{"formula": "Al2Si2SO5", "sg": "Cm", "xc": "HSE06", "mean shortest distance from O to any other atom [angstrom]": 1.668, "mean shortest distance from S to any other atom [angstrom]": 2.112}
{"formula": "BiSbSe₆Sn₃", "sg": "No. 149", "xc": "HSE06", "calculated band gap [eV]": 0.00}